Calculated properties

r2SCAN+rVV10 on rescaled PBEsol geometries predicts that a cubic iridium(110) slab [#225] (assuming the surface does not reconstruct) (remark: not checked against measurements) has a work function of 5.01 eV. In the lab, Ir (fcc, Fm-3m) shows a work function of 5.42 eV (single crystal, (110) face, field emission retarding potential).